Relaxed structures from a DFT study of interstitial H near the interface of pseudomorphic Al0.5Ga0.5N on GaN(0001)

They can include metastable forms and reference structures, such as a clean host or a free molecule. Learned potentials proposed many of the starting structures, and made any amorphous part.

A periodic cell (Al40Ga120HN160, net moment 1 μB), relaxed in r2SCAN:
321
Lattice="12.7344 0 0 0 11.0283 0 0 0 25.6158" pbc="T T T"
N 0.004 1.84 0.722
N 3.181 1.838 0.675
N 6.372 1.841 0.715
N 9.547 1.84 0.67
N 1.591 4.595 0.668
N 4.78 4.596 0.715
N 7.958 4.595 0.672
N 11.143 4.597 0.716
N 3.188 7.356 0.722
N 6.368 7.351 0.67
N 9.551 7.353 0.715
N 12.732 7.354 0.676
N 1.594 10.111 0.725
N 4.774 10.108 0.675
N 7.961 10.113 0.715
N 11.142 10.108 0.675
Ga 1.598 0.923 1.343
Ga 4.775 0.919 1.319
Ga 7.965 0.923 1.339
Ga 11.134 0.919 1.32
Ga 0.005 3.684 1.334
Ga 3.18 3.678 1.321
Ga 6.375 3.68 1.339
Ga 9.545 3.674 1.327
Ga 1.587 6.428 1.319
Ga 4.786 6.436 1.335
Ga 7.954 6.43 1.328
Ga 11.144 6.436 1.335
Ga 3.189 9.195 1.343
Ga 6.366 9.186 1.322
Ga 9.553 9.192 1.335
Ga 12.73 9.189 1.331
N 1.594 0.92 3.309
N 4.781 0.923 3.276
N 7.962 0.92 3.293
N 11.135 0.922 3.276
N 0.001 3.685 3.287
N 3.184 3.683 3.279
N 6.372 3.678 3.293
N 9.548 3.676 3.286
N 1.59 6.427 3.276
N 4.785 6.433 3.287
N 7.958 6.432 3.287
N 11.139 6.433 3.287
N 0 9.191 3.302
N 3.185 9.193 3.309
N 6.372 9.187 3.279
N 9.549 9.189 3.287
Ga 3.2 1.849 3.904
Ga 6.372 1.841 3.922
Ga 9.548 1.842 3.925
Ga 12.72 1.848 3.9
Ga 1.593 4.594 3.922
Ga 4.78 4.596 3.92
Ga 7.961 4.598 3.928
Ga 11.138 4.596 3.92
Ga -0.001 7.338 3.905
Ga 3.186 7.336 3.9
Ga 6.372 7.353 3.925
Ga 9.548 7.352 3.922
Ga 1.592 10.11 3.928
Ga 4.793 10.117 3.904
Ga 7.959 10.11 3.92
Ga 11.129 10.117 3.905
N 6.371 1.84 5.881
N 9.548 1.84 5.883
N 3.208 1.858 5.859
N 12.711 1.858 5.858
N 1.592 4.593 5.882
N 4.783 4.595 5.88
N 7.96 4.597 5.885
N 11.135 4.595 5.88
N 3.189 7.323 5.858
N 12.73 7.325 5.861
N 6.369 7.355 5.884
N 9.55 7.355 5.882
N 4.803 10.121 5.859
N 7.96 10.113 5.88
N 11.118 10.121 5.861
N 1.593 10.111 5.955
Ga 1.592 1.008 6.43
Ga 3.26 9.147 6.43
Ga 12.662 9.149 6.434
Ga 4.784 0.925 6.514
Ga 7.959 0.92 6.52
Ga 11.135 0.925 6.515
Ga 3.192 3.69 6.519
Ga 6.372 3.676 6.52
Ga 9.547 3.676 6.521
Ga 12.726 3.69 6.519
Ga 1.593 6.427 6.514
Ga 4.788 6.424 6.519
Ga 7.96 6.433 6.521
Ga 11.131 6.425 6.52
Ga 6.381 9.19 6.52
Ga 9.538 9.19 6.52
N 1.593 0.968 8.421
N 3.226 9.167 8.421
N 12.7 9.171 8.423
Ga 1.599 10.114 8.429
N 4.774 0.919 8.473
N 7.96 0.919 8.48
N 11.146 0.918 8.474
N -0.001 3.677 8.48
N 3.185 3.678 8.477
N 6.368 3.676 8.48
N 9.551 3.676 8.478
N 1.592 6.436 8.473
N 4.776 6.434 8.48
N 7.96 6.435 8.478
N 11.144 6.435 8.481
N 6.369 9.192 8.478
N 9.553 9.192 8.481
Ga 3.195 1.844 9.115
Ga 6.369 1.839 9.117
Ga 9.55 1.841 9.115
Ga 12.724 1.842 9.117
Ga 1.593 4.595 9.114
Ga 4.778 4.595 9.117
Ga 7.96 4.597 9.115
Ga 11.139 4.595 9.117
Ga 0.003 7.345 9.116
Ga 3.182 7.342 9.117
Ga 6.37 7.354 9.115
Ga 9.549 7.352 9.118
Ga 4.785 10.117 9.115
Ga 7.959 10.111 9.117
Ga 11.139 10.116 9.116
H 1.537 10.079 10.338
N -0.001 1.836 11.077
N 3.18 1.838 11.072
N 6.36 1.834 11.078
N 9.554 1.837 11.072
N 1.592 4.6 11.072
N 4.772 4.593 11.077
N 7.96 4.595 11.072
N 11.137 4.593 11.077
N -0.001 7.358 11.074
N 3.179 7.354 11.077
N 6.368 7.354 11.073
N 9.547 7.352 11.079
N 4.771 10.109 11.072
N 7.954 10.11 11.077
N 11.147 10.108 11.074
N 1.581 10.104 11.348
Ga 4.772 0.918 11.724
Ga 7.959 0.921 11.708
Ga 11.138 0.918 11.724
Ga 3.183 3.682 11.719
Ga 6.369 3.675 11.707
Ga 9.546 3.673 11.718
Ga 12.731 3.684 11.708
Ga 1.588 6.433 11.725
Ga 4.781 6.429 11.707
Ga 7.955 6.43 11.718
Ga 11.136 6.428 11.709
Ga 6.37 9.189 11.719
Ga 9.543 9.191 11.709
Ga 1.591 0.984 11.768
Ga 3.238 9.159 11.768
Ga 12.667 9.153 11.792
N 1.623 0.949 13.701
N 4.741 0.9 13.691
N 7.99 0.938 13.662
N 11.112 0.9 13.691
N 0.03 3.695 13.663
N 3.152 3.658 13.687
N 6.399 3.694 13.661
N 9.519 3.657 13.686
N 1.559 6.416 13.692
N 7.927 6.416 13.686
N 4.806 6.451 13.662
N 11.174 6.451 13.663
N 3.224 9.202 13.701
N 6.335 9.174 13.687
N 9.581 9.21 13.663
N 12.689 9.164 13.733
Al 3.189 1.844 14.287
Ga 6.37 1.84 14.281
Al 9.548 1.839 14.269
Ga 12.727 1.846 14.299
Al 1.591 4.594 14.271
Ga 4.779 4.596 14.281
Al 7.958 4.596 14.267
Ga 11.141 4.595 14.281
Ga 3.187 7.343 14.299
Al 12.73 7.341 14.29
Al 6.367 7.353 14.269
Ga 9.55 7.353 14.281
Ga 1.592 10.11 14.3
Al 4.783 10.112 14.287
Ga 7.959 10.111 14.281
Al 11.131 10.112 14.29
N 3.154 1.821 16.176
N 9.516 1.819 16.164
N 6.397 1.856 16.239
N 1.558 4.575 16.166
N 4.805 4.613 16.239
N 7.925 4.577 16.162
N 11.171 4.612 16.24
N 6.333 7.334 16.163
N 12.7 7.328 16.178
N 9.58 7.37 16.24
N 4.745 10.093 16.175
N 7.988 10.127 16.24
N 11.105 10.093 16.178
N 0.026 1.857 16.251
N 3.213 7.366 16.251
N 1.621 10.127 16.251
Al 1.596 0.924 16.81
Ga 4.771 0.917 16.816
Al 7.963 0.922 16.804
Ga 11.13 0.917 16.817
Al 0.003 3.681 16.809
Ga 3.176 3.675 16.813
Al 6.372 3.679 16.803
Ga 9.541 3.672 16.808
Ga 1.584 6.425 16.817
Al 4.782 6.435 16.808
Ga 7.95 6.428 16.807
Al 11.143 6.434 16.809
Al 3.189 9.192 16.81
Ga 6.361 9.185 16.812
Al 9.552 9.192 16.809
Ga 12.723 9.185 16.815
N 1.627 0.941 18.701
N 7.994 0.94 18.697
N 0.035 3.698 18.7
N 6.402 3.697 18.695
N 4.811 6.454 18.699
N 11.176 6.453 18.7
N 3.219 9.211 18.701
N 9.584 9.21 18.7
N 4.744 0.902 18.772
N 11.109 0.902 18.772
N 3.151 3.659 18.77
N 9.518 3.658 18.766
N 1.56 6.414 18.773
N 7.926 6.415 18.765
N 6.335 9.172 18.769
N 12.701 9.172 18.771
Ga 0.007 1.844 19.338
Al 3.179 1.836 19.337
Ga 6.375 1.844 19.336
Al 9.545 1.836 19.336
Al 1.587 4.593 19.339
Ga 4.784 4.6 19.337
Al 7.954 4.593 19.333
Ga 11.149 4.6 19.337
Al 6.363 7.35 19.336
Al 12.729 7.35 19.337
Ga 3.192 7.357 19.338
Ga 9.557 7.356 19.337
Ga 1.599 10.114 19.338
Al 4.771 10.107 19.337
Ga 7.966 10.115 19.337
Al 11.137 10.107 19.337
N 3.148 1.818 21.227
N 9.515 1.818 21.225
N 1.556 4.575 21.228
N 7.923 4.575 21.223
N 6.332 7.332 21.225
N 12.699 7.332 21.227
N 4.74 10.089 21.227
N 11.107 10.089 21.227
N 0.031 1.857 21.297
N 6.399 1.857 21.295
N 4.807 4.614 21.295
N 11.174 4.614 21.296
N 3.215 7.371 21.297
N 9.582 7.371 21.296
N 1.623 10.128 21.297
N 7.99 10.128 21.296
Al 1.596 0.922 21.865
Ga 4.767 0.915 21.863
Al 7.963 0.923 21.863
Ga 11.133 0.915 21.863
Al 0.004 3.679 21.864
Ga 3.175 3.671 21.863
Al 6.372 3.68 21.862
Ga 9.541 3.672 21.861
Ga 1.583 6.429 21.863
Al 4.78 6.437 21.863
Ga 7.95 6.428 21.861
Al 11.147 6.437 21.864
Al 3.188 9.194 21.865
Ga 6.358 9.186 21.862
Al 9.555 9.194 21.864
Ga 12.726 9.186 21.864
N 1.628 0.94 23.758
N 4.742 0.9 23.821
N 7.996 0.941 23.754
N 11.109 0.9 23.821
N 0.036 3.697 23.756
N 3.15 3.656 23.819
N 6.404 3.698 23.754
N 9.516 3.658 23.817
N 1.558 6.415 23.821
N 7.925 6.413 23.817
N 4.812 6.455 23.756
N 11.179 6.455 23.756
N 3.219 9.213 23.758
N 6.333 9.171 23.819
N 9.588 9.212 23.756
N 12.701 9.172 23.821
Ga 0.006 1.842 24.385
Al 3.181 1.837 24.393
Ga 6.374 1.843 24.382
Al 9.547 1.838 24.39
Al 1.589 4.594 24.389
Ga 4.782 4.599 24.382
Al 7.957 4.595 24.392
Ga 11.147 4.599 24.382
Ga 3.19 7.357 24.385
Al 6.366 7.351 24.39
Ga 9.555 7.356 24.382
Al 12.731 7.352 24.393
Ga 1.597 10.113 24.387
Al 4.773 10.108 24.393
Ga 7.965 10.114 24.382
Al 11.14 10.108 24.393

A periodic cell (Al40Ga120HN160, charge +1), relaxed in HSE06:
321
Lattice="12.7344 0 0 0 11.0283 0 0 0 25.6158" pbc="T T T"
N -0.001 1.84 0.722
N 3.18 1.838 0.676
N 6.37 1.839 0.722
N 9.548 1.838 0.679
N 1.587 4.597 0.685
N 4.778 4.599 0.73
N 7.958 4.594 0.677
N 11.141 4.596 0.722
N 3.185 7.354 0.735
N 6.363 7.35 0.685
N 9.552 7.356 0.721
N 12.733 7.35 0.685
N 1.595 10.111 0.73
N 4.77 10.108 0.685
N 7.962 10.113 0.722
N 11.138 10.11 0.678
Ga 1.595 0.927 1.334
Ga 4.77 0.921 1.32
Ga 7.964 0.923 1.339
Ga 11.135 0.917 1.326
Ga -0.001 3.678 1.335
Ga 3.178 3.672 1.319
Ga 6.376 3.678 1.335
Ga 9.545 3.673 1.327
Ga 1.586 6.432 1.332
Ga 4.779 6.438 1.345
Ga 7.957 6.429 1.321
Ga 11.143 6.435 1.335
Ga 3.187 9.193 1.345
Ga 6.365 9.191 1.319
Ga 9.555 9.194 1.339
Ga 12.724 9.191 1.319
N 1.591 0.928 3.293
N 4.774 0.926 3.285
N 7.962 0.921 3.299
N 11.138 0.919 3.291
N 3.18 3.67 3.282
N 6.375 3.676 3.293
N 9.548 3.675 3.292
N 12.729 3.676 3.293
N 1.591 6.435 3.313
N 4.774 6.437 3.321
N 7.962 6.43 3.284
N 11.139 6.432 3.293
N 3.184 9.191 3.321
N 6.371 9.194 3.282
N 9.552 9.191 3.298
N 12.725 9.194 3.282
Ga 3.184 1.836 3.922
Ga 6.371 1.838 3.919
Ga 9.551 1.841 3.927
Ga 12.727 1.839 3.92
Ga 1.589 4.579 3.905
Ga 4.777 4.577 3.9
Ga 7.962 4.596 3.924
Ga 11.138 4.595 3.921
Ga 3.182 7.353 3.929
Ga 6.385 7.361 3.903
Ga 9.549 7.353 3.919
Ga 12.718 7.361 3.905
Ga 1.574 10.12 3.9
Ga 4.791 10.121 3.903
Ga 7.963 10.113 3.921
Ga 11.137 10.114 3.925
N 3.183 1.835 5.886
N 6.374 1.838 5.883
N 9.55 1.84 5.888
N 12.725 1.838 5.884
N 1.585 4.567 5.866
N 4.78 4.565 5.862
N 7.96 4.598 5.888
N 11.14 4.598 5.886
N 6.395 7.364 5.864
N 9.55 7.356 5.883
N 12.707 7.364 5.865
N 1.566 10.13 5.862
N 4.799 10.13 5.864
N 7.961 10.111 5.885
N 11.139 10.111 5.887
N 3.184 7.354 5.981
Ga 1.509 6.387 6.433
Ga 4.859 6.385 6.428
Ga 3.182 9.289 6.428
Ga 1.581 0.934 6.519
Ga 4.784 0.935 6.519
Ga 7.963 0.918 6.52
Ga 11.137 0.919 6.521
Ga 3.183 3.67 6.515
Ga 6.38 3.665 6.519
Ga 9.55 3.675 6.521
Ga 12.719 3.666 6.52
Ga 7.974 6.433 6.52
Ga 11.127 6.433 6.52
Ga 6.376 9.197 6.514
Ga 9.55 9.192 6.52
Ga 12.725 9.196 6.515
N 1.56 6.416 8.426
N 4.812 6.412 8.422
Ga 3.189 7.357 8.376
N 3.183 9.236 8.422
N 1.59 0.919 8.481
N 4.774 0.92 8.478
N 7.957 0.919 8.482
N 11.142 0.919 8.48
N 0.001 3.679 8.482
N 3.182 3.681 8.475
N 6.364 3.678 8.481
N 9.55 3.678 8.48
N 7.957 6.435 8.479
N 11.144 6.435 8.482
N 0.002 9.189 8.476
N 6.363 9.19 8.475
N 9.549 9.19 8.482
Ga 3.183 1.838 9.115
Ga 6.368 1.838 9.118
Ga 9.55 1.839 9.116
Ga 12.729 1.838 9.118
Ga 1.594 4.589 9.118
Ga 4.772 4.586 9.118
Ga 7.96 4.596 9.116
Ga 11.139 4.595 9.12
Ga 6.375 7.36 9.116
Ga 9.549 7.354 9.119
Ga 12.729 7.36 9.118
Ga 1.58 10.113 9.118
Ga 4.784 10.114 9.116
Ga 7.959 10.111 9.118
Ga 11.14 10.112 9.116
H 3.12 7.318 10.33
N 3.183 1.843 11.072
N 6.363 1.836 11.076
N 9.55 1.838 11.072
N 12.729 1.835 11.076
N 1.59 4.601 11.073
N 4.77 4.598 11.076
N 7.958 4.597 11.072
N 11.138 4.594 11.078
N 0.004 7.35 11.073
N 6.361 7.351 11.07
N 9.545 7.352 11.077
N 1.591 10.106 11.076
N 4.77 10.108 11.07
N 7.95 10.105 11.077
N 11.146 10.107 11.072
N 3.171 7.347 11.333
Ga 1.588 0.927 11.711
Ga 4.773 0.924 11.722
Ga 7.96 0.919 11.709
Ga 11.136 0.916 11.72
Ga 3.178 3.676 11.727
Ga 6.371 3.672 11.71
Ga 9.546 3.673 11.72
Ga 12.728 3.671 11.711
Ga 7.959 6.431 11.721
Ga 11.134 6.434 11.711
Ga 6.362 9.189 11.726
Ga 9.55 9.192 11.71
Ga 12.729 9.189 11.727
Ga 1.525 6.396 11.795
Ga 4.826 6.404 11.769
Ga 3.182 9.252 11.769
N 1.619 0.937 13.662
N 4.743 0.901 13.686
N 7.987 0.936 13.66
N 11.11 0.901 13.684
N 0.028 3.693 13.663
N 3.15 3.66 13.69
N 6.394 3.694 13.661
N 9.518 3.659 13.684
N 1.546 6.408 13.731
N 4.812 6.445 13.699
N 7.925 6.417 13.685
N 11.17 6.452 13.662
N 3.211 9.219 13.699
N 6.332 9.172 13.689
N 9.579 9.208 13.661
N 12.703 9.171 13.69
Al 3.18 1.836 14.275
Ga 6.37 1.839 14.287
Al 9.547 1.838 14.271
Ga 12.732 1.839 14.287
Al 1.585 4.583 14.294
Ga 4.777 4.587 14.305
Al 7.955 4.595 14.272
Ga 11.141 4.597 14.287
Ga 3.183 7.354 14.307
Al 6.371 7.354 14.29
Ga 9.55 7.355 14.287
Al 12.72 7.354 14.294
Ga 1.584 10.117 14.305
Al 4.778 10.114 14.29
Ga 7.96 10.112 14.287
Al 11.137 10.109 14.273
N 3.149 1.818 16.168
N 9.516 1.82 16.164
N 0.026 1.855 16.242
N 6.394 1.855 16.241
N 1.557 4.572 16.18
N 7.924 4.577 16.166
N 11.169 4.612 16.241
N 6.335 7.336 16.177
N 12.696 7.336 16.18
N 9.577 7.369 16.241
N 4.744 10.093 16.178
N 7.986 10.126 16.241
N 11.107 10.091 16.166
N 4.802 4.609 16.252
N 3.21 7.369 16.254
N 1.615 10.128 16.252
Al 1.594 0.925 16.815
Ga 4.765 0.917 16.819
Al 7.963 0.923 16.808
Ga 11.13 0.914 16.813
Al 0 3.677 16.815
Ga 3.172 3.667 16.823
Al 6.373 3.678 16.813
Ga 9.539 3.671 16.812
Ga 1.578 6.427 16.821
Al 4.78 6.436 16.816
Ga 7.95 6.427 16.818
Al 11.143 6.436 16.814
Al 3.187 9.196 16.816
Ga 6.359 9.187 16.822
Al 9.554 9.194 16.809
Ga 12.719 9.188 16.823
N 1.624 0.941 18.705
N 7.991 0.939 18.7
N 0.031 3.696 18.705
N 6.4 3.696 18.704
N 4.808 6.453 18.706
N 11.173 6.453 18.705
N 3.216 9.211 18.706
N 9.583 9.21 18.701
N 4.742 0.902 18.774
N 11.109 0.901 18.769
N 3.15 3.657 18.777
N 9.517 3.658 18.769
N 1.558 6.415 18.775
N 7.926 6.415 18.773
N 6.335 9.173 18.775
N 12.7 9.173 18.776
Ga 0.005 1.843 19.343
Al 3.176 1.835 19.345
Ga 6.375 1.843 19.342
Al 9.543 1.835 19.338
Al 1.583 4.592 19.343
Ga 4.783 4.6 19.344
Al 7.952 4.592 19.341
Ga 11.148 4.6 19.342
Al 6.36 7.349 19.343
Al 12.726 7.349 19.343
Ga 3.19 7.357 19.344
Ga 9.557 7.358 19.343
Ga 1.598 10.115 19.344
Al 4.768 10.107 19.343
Ga 7.966 10.115 19.342
Al 11.134 10.107 19.341
N 3.147 1.819 21.235
N 9.514 1.819 21.229
N 1.555 4.576 21.234
N 7.923 4.576 21.232
N 6.331 7.333 21.234
N 12.698 7.333 21.234
N 4.739 10.089 21.234
N 11.106 10.09 21.232
N 0.029 1.856 21.302
N 6.396 1.856 21.301
N 4.804 4.614 21.303
N 11.171 4.613 21.301
N 3.212 7.37 21.304
N 9.58 7.371 21.301
N 1.621 10.127 21.303
N 7.988 10.128 21.301
Al 1.595 0.922 21.869
Ga 4.765 0.913 21.867
Al 7.963 0.923 21.867
Ga 11.13 0.914 21.865
Al 0.004 3.68 21.869
Ga 3.172 3.672 21.868
Al 6.371 3.68 21.868
Ga 9.539 3.67 21.865
Ga 1.58 6.428 21.868
Al 4.779 6.437 21.87
Ga 7.947 6.428 21.866
Al 11.146 6.437 21.868
Al 3.187 9.194 21.87
Ga 6.356 9.185 21.868
Al 9.555 9.194 21.867
Ga 12.723 9.185 21.868
N 1.625 0.939 23.764
N 4.741 0.899 23.826
N 7.994 0.941 23.761
N 11.107 0.901 23.823
N 0.034 3.698 23.764
N 3.149 3.659 23.828
N 6.401 3.698 23.764
N 9.516 3.657 23.823
N 1.558 6.415 23.829
N 7.923 6.415 23.826
N 4.808 6.455 23.767
N 11.177 6.455 23.764
N 3.217 9.21 23.767
N 6.332 9.171 23.828
N 9.585 9.212 23.761
N 12.7 9.171 23.828
Ga 0.003 1.842 24.384
Al 3.179 1.837 24.392
Ga 6.373 1.842 24.384
Al 9.546 1.837 24.395
Al 1.587 4.595 24.397
Ga 4.78 4.6 24.388
Al 7.955 4.594 24.393
Ga 11.145 4.598 24.384
Ga 3.188 7.356 24.39
Al 6.362 7.35 24.397
Ga 9.555 7.357 24.383
Al 12.73 7.35 24.397
Ga 1.597 10.113 24.388
Al 4.77 10.108 24.397
Ga 7.965 10.114 24.384
Al 11.137 10.109 24.393

A periodic cell (Al40Ga120HN160, charge +1), relaxed in HSE06:
321
Lattice="12.7344 0 0 0 11.0283 0 0 0 25.6158" pbc="T T T"
N 0 1.838 0.727
N 3.18 1.835 0.682
N 6.367 1.838 0.727
N 9.546 1.835 0.682
N 1.588 4.593 0.683
N 4.775 4.595 0.727
N 7.954 4.593 0.682
N 11.142 4.595 0.728
N 12.73 7.35 0.684
N 3.183 7.352 0.728
N 6.362 7.35 0.682
N 9.55 7.352 0.728
N 1.591 10.109 0.728
N 4.771 10.107 0.682
N 7.958 10.11 0.726
N 11.138 10.107 0.683
Ga 1.595 0.921 1.344
Ga 4.768 0.915 1.331
Ga 7.961 0.921 1.344
Ga 11.135 0.916 1.329
Ga 0.003 3.677 1.342
Ga 3.177 3.671 1.33
Ga 6.369 3.677 1.344
Ga 9.542 3.671 1.329
Ga 1.585 6.429 1.331
Ga 4.778 6.434 1.344
Ga 7.95 6.428 1.329
Ga 11.145 6.435 1.344
Ga 3.187 9.192 1.344
Ga 6.359 9.186 1.331
Ga 9.552 9.193 1.342
Ga 12.727 9.186 1.331
N 1.59 0.918 3.303
N 4.77 0.915 3.295
N 7.956 0.918 3.302
N 11.136 0.917 3.293
N 3.179 3.672 3.294
N 6.365 3.675 3.303
N 9.543 3.672 3.293
N 12.733 3.673 3.301
N 1.586 6.43 3.297
N 4.773 6.431 3.302
N 7.95 6.429 3.293
N 11.139 6.432 3.305
N 3.182 9.189 3.303
N 6.36 9.187 3.295
N 9.547 9.191 3.301
N 12.728 9.187 3.297
Ga 3.182 1.836 3.927
Ga 6.362 1.835 3.924
Ga 9.546 1.836 3.926
Ga 12.73 1.834 3.922
Ga 1.59 4.59 3.923
Ga 4.771 4.592 3.924
Ga 7.955 4.593 3.926
Ga 11.137 4.587 3.916
Ga 3.181 7.35 3.921
Ga 6.363 7.351 3.926
Ga 9.541 7.351 3.916
Ga 12.731 7.35 3.925
Ga 1.589 10.108 3.921
Ga 4.772 10.108 3.928
Ga 7.952 10.107 3.923
Ga 11.137 10.109 3.922
N 3.18 1.834 5.891
N 6.361 1.835 5.888
N 9.544 1.834 5.889
N 12.729 1.833 5.888
N 1.589 4.587 5.887
N 4.771 4.592 5.889
N 7.954 4.593 5.889
N 11.136 4.583 5.881
N 3.18 7.35 5.887
N 12.727 7.348 5.898
N 6.36 7.351 5.89
N 9.537 7.352 5.881
N 1.588 10.107 5.887
N 4.769 10.106 5.891
N 7.951 10.107 5.888
N 11.134 10.11 5.886
Ga 1.588 0.918 6.514
Ga 4.772 0.915 6.517
Ga 7.951 0.916 6.516
Ga 11.136 0.919 6.514
Ga 3.183 3.671 6.515
Ga 6.362 3.672 6.516
Ga 9.542 3.67 6.512
Ga 12.73 3.67 6.511
Ga 1.596 6.423 6.496
Ga 4.771 6.428 6.515
Ga 7.948 6.43 6.512
Ga 11.119 6.42 6.48
Ga 3.179 9.187 6.516
Ga 6.361 9.188 6.516
Ga 9.541 9.19 6.511
Ga 12.727 9.199 6.496
N 1.585 0.915 8.482
N 4.771 0.914 8.479
N 7.953 0.916 8.481
N 11.137 0.917 8.478
N 3.18 3.672 8.479
N 6.363 3.673 8.481
N 9.544 3.671 8.477
N 12.731 3.672 8.479
N 1.583 6.424 8.471
N 4.768 6.428 8.483
N 7.948 6.431 8.477
N 11.104 6.412 8.458
N 3.173 9.184 8.487
N 6.359 9.188 8.479
N 9.543 9.19 8.479
N 12.722 9.187 8.471
Ga 12.688 7.325 8.943
Ga 3.184 1.833 9.106
Ga 6.361 1.835 9.112
Ga 9.543 1.835 9.105
Ga 12.728 1.833 9.11
Ga 1.591 4.584 9.104
Ga 4.772 4.589 9.112
Ga 7.954 4.593 9.105
Ga 11.134 4.576 9.096
Ga 3.182 7.344 9.105
Ga 6.36 7.353 9.106
Ga 9.529 7.356 9.096
Ga 1.584 10.111 9.104
Ga 4.77 10.107 9.11
Ga 7.947 10.109 9.11
Ga 11.131 10.112 9.103
H 0.956 7.907 10.668
N 0.123 7.422 11.029
N 3.189 1.827 11.066
N 6.363 1.838 11.074
N 12.729 1.833 11.075
N 9.549 1.853 11.066
N 1.603 4.566 11.069
N 4.776 4.593 11.076
N 7.967 4.604 11.066
N 11.162 4.609 11.065
N 3.169 7.341 11.081
N 6.376 7.357 11.067
N 9.571 7.363 11.064
N 1.573 10.097 11.081
N 4.77 10.104 11.071
N 7.951 10.112 11.073
N 11.121 10.131 11.068
Ga 1.599 0.925 11.704
Ga 4.778 0.912 11.716
Ga 7.957 0.926 11.704
Ga 11.126 0.942 11.719
Ga 0.009 3.663 11.71
Ga 3.202 3.65 11.718
Ga 6.374 3.677 11.703
Ga 9.546 3.681 11.712
Ga 4.792 6.432 11.703
Ga 7.956 6.435 11.712
Ga 11.092 6.406 11.713
Ga 3.187 9.191 11.718
Ga 6.362 9.192 11.716
Ga 9.537 9.206 11.709
Ga 1.677 6.328 11.793
Ga 12.683 9.314 11.794
N 11.198 6.466 13.63
N 1.625 0.938 13.657
N 4.749 0.902 13.681
N 7.994 0.942 13.656
N 11.113 0.907 13.683
N 0.037 3.695 13.659
N 3.159 3.657 13.683
N 6.405 3.698 13.655
N 9.531 3.669 13.675
N 1.572 6.406 13.71
N 7.942 6.422 13.675
N 4.812 6.453 13.656
N 3.214 9.208 13.665
N 6.34 9.175 13.681
N 9.584 9.214 13.658
N 12.7 9.186 13.711
Ga 0.005 1.839 14.288
Al 3.189 1.836 14.271
Ga 6.373 1.843 14.281
Al 9.55 1.845 14.269
Al 1.599 4.577 14.291
Ga 4.786 4.597 14.283
Al 7.963 4.599 14.266
Ga 11.156 4.597 14.283
Al 0.011 7.358 14.28
Ga 3.206 7.359 14.3
Al 6.374 7.355 14.268
Ga 9.557 7.365 14.282
Ga 1.608 10.122 14.301
Al 4.78 10.111 14.271
Ga 7.959 10.118 14.284
Al 11.128 10.123 14.291
N 3.154 1.82 16.163
N 9.521 1.825 16.16
N 0.031 1.857 16.238
N 6.399 1.857 16.235
N 1.564 4.574 16.173
N 4.808 4.614 16.236
N 7.931 4.58 16.157
N 11.177 4.619 16.231
N 6.34 7.335 16.159
N 12.706 7.336 16.163
N 3.218 7.371 16.244
N 9.588 7.371 16.231
N 1.624 10.129 16.245
N 4.746 10.091 16.163
N 7.991 10.128 16.236
N 11.11 10.096 16.173
Al 1.6 0.927 16.813
Ga 4.77 0.915 16.812
Al 7.967 0.926 16.806
Ga 11.134 0.921 16.818
Al 0.008 3.68 16.812
Ga 3.182 3.669 16.817
Al 6.377 3.681 16.805
Ga 9.544 3.676 16.811
Ga 1.588 6.428 16.818
Al 4.788 6.437 16.81
Ga 7.954 6.429 16.81
Al 11.152 6.44 16.812
Al 3.195 9.196 16.814
Ga 6.361 9.186 16.812
Al 9.556 9.196 16.811
Ga 12.727 9.189 16.819
N 1.627 0.941 18.701
N 7.996 0.941 18.696
N 0.035 3.697 18.7
N 6.404 3.698 18.696
N 4.813 6.454 18.699
N 11.179 6.455 18.699
N 3.22 9.211 18.702
N 9.586 9.21 18.699
N 4.746 0.902 18.766
N 11.113 0.903 18.769
N 3.155 3.659 18.769
N 9.522 3.661 18.764
N 1.562 6.416 18.769
N 7.931 6.417 18.764
N 6.338 9.173 18.766
N 12.704 9.173 18.77
Ga 0.01 1.845 19.344
Al 3.181 1.836 19.342
Ga 6.378 1.845 19.34
Al 9.546 1.837 19.34
Al 1.588 4.592 19.341
Ga 4.788 4.601 19.342
Al 7.955 4.594 19.338
Ga 11.152 4.602 19.344
Ga 3.196 7.358 19.343
Al 6.365 7.35 19.339
Ga 9.561 7.358 19.343
Al 12.731 7.35 19.343
Ga 1.602 10.116 19.344
Al 4.772 10.108 19.341
Ga 7.968 10.116 19.341
Al 11.137 10.107 19.341
N 3.15 1.818 21.23
N 9.516 1.819 21.229
N 1.558 4.575 21.23
N 7.925 4.576 21.228
N 6.334 7.332 21.229
N 12.7 7.332 21.231
N 4.742 10.09 21.23
N 11.108 10.09 21.23
N 0.031 1.856 21.3
N 6.398 1.857 21.297
N 4.807 4.613 21.299
N 11.174 4.614 21.3
N 3.215 7.37 21.299
N 9.582 7.37 21.299
N 1.623 10.127 21.3
N 7.99 10.128 21.298
Al 1.598 0.923 21.871
Ga 4.766 0.914 21.868
Al 7.965 0.923 21.869
Ga 11.132 0.914 21.869
Al 0.006 3.68 21.871
Ga 3.175 3.671 21.869
Al 6.374 3.68 21.869
Ga 9.541 3.671 21.869
Ga 1.583 6.428 21.869
Al 4.782 6.437 21.87
Ga 7.949 6.428 21.869
Al 11.149 6.437 21.871
Al 3.19 9.194 21.87
Ga 6.358 9.185 21.868
Al 9.556 9.194 21.87
Ga 12.725 9.185 21.87
N 1.626 0.939 23.764
N 4.741 0.899 23.825
N 7.993 0.939 23.762
N 11.108 0.899 23.825
N 0.034 3.696 23.764
N 3.149 3.656 23.825
N 6.402 3.696 23.762
N 9.516 3.657 23.825
N 1.557 6.413 23.826
N 7.924 6.413 23.825
N 4.81 6.453 23.763
N 11.177 6.453 23.765
N 3.218 9.21 23.764
N 6.333 9.171 23.825
N 9.585 9.21 23.764
N 12.7 9.17 23.826
Ga 0.005 1.841 24.39
Al 3.179 1.836 24.399
Ga 6.372 1.841 24.39
Al 9.546 1.836 24.398
Al 1.588 4.593 24.399
Ga 4.78 4.598 24.39
Al 7.954 4.593 24.398
Ga 11.147 4.598 24.39
Al 12.73 7.35 24.4
Ga 3.188 7.355 24.39
Al 6.362 7.35 24.398
Ga 9.555 7.355 24.39
Ga 1.596 10.112 24.391
Al 4.771 10.107 24.398
Ga 7.963 10.112 24.389
Al 11.138 10.107 24.399
